{"compound": "ordered Mg0.5Zn0.5F2", "space_group": "Cmmm", "method": "HSE06@PBE", "calculated widest gap near the Fermi level [eV]": 7.671, "calculated gap between filled and empty levels [eV]": 7.671}
{"compound": "Pd4LaSrAs4 (010) surface", "space_group": "C2/m", "system": "slab thickness = 6.5 Å", "method": "GGA-PBE", "density of states within about 0.2 eV of the Fermi level [states/eV per atom]": 0.489}
{"compound": "Ti4O5", "space_group": "I4/m", "system": "N-on-O substitution (N_O) (5-fold site), substitution level 1/20", "method": "r²SCAN", "density of states within about 0.4 eV of the Fermi level [states/eV per atom]": 0.398}
{"compound": "NiPtRu2", "space_group": "P3m1", "method": "GGA-PBEsol", "density of states within about 0.2 eV of the Fermi level [states/eV per atom]": 1.295, "mean Fermi velocity [10⁵ m/s]": 3.149, "shear modulus (Hill average) [GPa]": 113.8, "Young's modulus (Hill average) [GPa]": 302.2, "elastic constant C11 [GPa]": 488.9, "elastic constant C12 [GPa]": 214.2}
{"compound": "InCd (110) surface", "space_group": "P4/nmm", "system": "slab thickness = 8.9 Å", "method": "LDA (VWN)", "density of states within about 0.2 eV of the Fermi level [states/eV per atom]": 0.421}
{"compound": "zinc-blende aluminum nitride", "system": "Se-on-N substitution (Se_N), substitution level 1/16", "method": "LAK", "remark": "doubtful", "net spin moment of the cell [μB]": 0.405, "largest spin moment on one atom [μB]": 0.009}
{"compound": "CdO", "space_group": "F-43m", "method": "HSE", "calculated band gap [eV]": 1.0, "measured": "CdO (Fm-3m): optical gap = 2.5 eV"}
{"compound": "Ga4Al2AsN3P2", "space_group": "C2", "method": "GGA-PBE", "mean distance from As to its 4 nearest neighbours [Å]": 2.377, "mean distance from N to its 4 nearest neighbours [Å]": 2.029}
{"compound": "Cu3NF3", "space_group": "Pm-3m", "system": "O-on-N substitution (O_N), substitution level 1/4", "method": "GGA-PBEsol", "lattice constant a [Å]": 4.160, "mean distance from the doped site to its 6 nearest neighbours [Å]": 2.164, "change in volume per atom [%]": 0.927}
{"compound": "CoSrO2", "space_group": "P3121", "method": "DFT-LDA", "volume [Å³ per atom]": 14}
{"compound": "AlGa2As3", "space_group": "Cm", "system": "neutral missing As atom (v_As) (next to 1 Al and 3 Ga), 30-atom simulation cell, with respect to the elemental phases", "method": "PET-OMat-S (machine-learned potential)", "formation energy [eV]": 3.2}
{"compound": "Ga2Al2Eu", "space_group": "I4/mmm", "method": "GGA-PBE", "volume [Å³ per atom]": 20}
{"compound": "thorium monoarsenide (ThAs)", "space_group": "Pm-3m", "method": "GGA-PBEsol", "density of states within about 0.4 eV of the Fermi level [states/eV per atom]": 0.716, "shear modulus (Hill average) [GPa]": 46.67, "Young's modulus (Hill average) [GPa]": 122.1, "elastic constant C11 [GPa]": 184.0, "elastic constant C12 [GPa]": 67.16, "elastic constant C44 [GPa]": 40.15}
{"compound": "Cu2Ni (110) surface", "space_group": "Fm-3m", "system": "slab thickness = 11.4 Å", "method": "GGA-PBE", "remark": "doubtful: it includes the strain energy of another functional's geometry", "surface energy [J/m²]": 1.2}
{"compound": "wurtzite silicon carbide (10-10) surface", "system": "film thickness: 16.0 Å, termination: H", "method": "HSE", "calculated band gap [eV]": 3.4, "measured": "bulk SiC (2H, P63mc): band gap = 3.3 eV (298 K, indirect, approximate)"}
{"compound": "ordered Sn0.5Ge0.5", "space_group": "Fmmm", "system": "neutral missing Sn atom (v_Sn), 36-atom supercell at +3% (001) epitaxial strain", "method": "GGA-PBE", "density of states within about 0.4 eV of the Fermi level [states/eV per atom]": 0.485}
{"compound": "HfTi3O8", "space_group": "C222", "system": "neutral Ti interstitial, 36-atom cell", "method": "GGA-PBEsol", "largest shift of a host atom [Å]": 0.507}
{"compound": "alpha-aluminum oxide (0001) surface", "space_group": "R-3c", "system": "slab thickness = 6.6 Å", "method": "rigid-ion Morse (force field)", "surface energy [J/m²]": 2.7, "measured": "Al2O3 (R-3c): mean surface energy = 1 J/m² (from equilibrium with liquid nickel, sessile drop)"}
{"compound": "B2PN", "space_group": "Cm", "method": "GGA-PBEsol", "mean electronic relative permittivity": 7.867, "long-wavelength refractive index (mean over directions)": 2.805}
{"compound": "Hf4C3N", "space_group": "Pm-3m", "method": "GGA-PBEsol", "density of states within about 0.4 eV of the Fermi level [states/eV per atom]": 0.189}
{"compound": "zirconium monobromide (ZrBr)", "space_group": "R-3m", "system": "2D form, 2 layers thick", "method": "PBE+D3(BJ)", "remark": "doubtful", "work function [eV]": 3.5}
{"compound": "ordered Hf0.5Zr0.5Ge (100) surface", "space_group": "Pmmn", "system": "slab thickness = 6.0 Å", "method": "GGA-PBE", "mean distance to the nearest neighbour [Å]": 2.743, "distance between the film's outermost nuclei [Å]": 4.329, "shortest distance between two atoms [Å]": 2.699}
{"compound": "cobalt triphosphide (CoP3)", "space_group": "Im-3", "system": "neutral P on the Co site (P_Co), 32-atom simulation cell, Co-rich chemical potentials", "method": "GGA-PBE", "remark": "doubtful: it includes the strain energy of another functional's geometry", "formation energy [eV]": 4.4}
{"compound": "InTi2C", "space_group": "P63/mmc", "method": "revTPSS", "density of states within about 0.4 eV of the Fermi level [states/eV per atom]": 0.364}